Calculations on the Σ11 (332)[1-10] symmetric tilt grain boundary in bcc Mo (pulled along its normal at 0 K with the lateral lattice held, 38-site bicrystal 4.5 Å across at its narrowest with boundaries 13 Å apart) with PBEsol (remark: not checked against measurements) yield a change in ideal tensile strength relative to the perfect crystal pulled the same way in its primitive cell of -36.2 %.
With r2SCAN, we obtain for the Σ11 (113)[1-10] symmetric tilt grain boundary in fcc Ir (pulled along its normal at 0 K with the lateral lattice held, 22-site bicrystal 2.7 Å across at its narrowest with boundaries 13 Å apart) (remark: not checked against measurements; less sure, as a step didn't converge; the boundary gave way in part first, so it may depend much on the loading steps) a change in ideal tensile strength relative to the perfect crystal pulled the same way in its primitive cell of -24.6 %.
With RPBE, we obtain for a Σ9 (221)/[11̄0] symmetric tilt grain boundary in face-centred cubic Cu (tensile loading along the GB normal, 0 K, lateral cell constrained, 40 sites, minimum in-plane width 2.5 Å, GBs 12 Å apart) (remark: not checked against measurements; the boundary gave way in part first, so it may depend much on the loading steps) a change in ideal tensile strength relative to the perfect crystal pulled the same way in its primitive cell of -34.7 %.
Calculations on fcc Au, Σ3 (111)[11̄0] symmetric tilt GB (tensile loading along the GB normal, 0 K, lateral cell constrained, 12 sites, minimum in-plane width 2.9 Å, GBs 14 Å apart) with RPBE (remark: not checked against measurements; too small to tell from the scatter between runs) yield a change in ideal tensile strength relative to the perfect crystal pulled the same way in its primitive cell of -2.0 %.